DFT results

## GaAlP2 (P3m1), +2% uniaxial strain along [11-20]
DFT-r2SCAN results
elastic strain energy: 3.489 meV/atom
uniaxial tensile stress (negative in compression): 2.773 GPa

## BiSbAs2 (R3m), +0.5% uniaxial deformation along [1-100]
rVV10 results
atomic volume: 30.0 Å³/atom

## Bi2Se2IBr (Pm)
r2SCAN+D4 results
remark: doubtful: it includes the strain energy of another functional's geometry
E_mix (ref. BiSeI and BiSeBr, both P21/m): 0.471 meV/atom

## Mg2Hg3STe4 (R3m)
DFT-r2SCAN results
atomic volume: 32.8 Å³/atom

## Sc2AlN3 (P21/m)
DFT-r2SCAN results
atomic volume: 10.4 Å³/atom

## BaFe2C2 (I4/mmm), (001)-plane biaxial strain: +1.5%
DFT-HSE06 results
lowest optical phonon frequency at Γ (imaginary shown as negative): 85.99 cm-1

## Pb2C (I-4m2)
DFT-r2SCAN results
E_form: 1.02 eV per atom

## Sr4Pt (P2/m)
DFT-PBEsol results
lowest optical phonon frequency at Γ (imaginary shown as negative): 35.96 cm-1

## Ca4Au4BiSb3 (P-43m)
DFT-PBEsol results
atomic volume: 25.5 Å³/atom

## Nb5MoC3N3 (P3m1)
DFT-r2SCAN results
N(E) within ~0.4 eV of EF: 0.367 states/eV per atom

## AgAlS2 (P3m1)
HSE12 results
calculated band-gap energy: 3.20 eV
expt.: AgAlS2 (chalcopyrite, I-42d): band gap = 3.13 eV

## ScAl2CNO (R-3m), -1.5% uniaxial deformation along [11-20]
SevenNet-l3i5+D3(BJ) (machine-learned potential) results
atomic volume: 10.9 Å³/atom